r2SCAN+rVV10 run on SiO2(101) (α-cristobalite, 4.9 single silanols/nm²), gain peak (mostly the O-H stretch of hydrogen-bonded OH bonded to Si; the lower in wavenumber of 2 such) in the infrared difference spectrum (after less before, reacting groups only, field normal to the surface, 20 cm-1 line width) of the step O-SiH3* + H2O → O-SiH2(OH)* + H2 (earlier: SiH3(NiPr2) binds at O-H and loses NiPr2 as HNiPr2), 1.6 nm² cell (remark: such values missed their lab check in r2SCAN+rVV10; the product may have lower forms) finished: harmonic wavenumber = 3431 cm-1